DFT results

Formula  Symmetry  Theory  Formation enthalpy [eV per atom]
CdV7F16  Immm, No. 71  r2SCAN+U  -2.92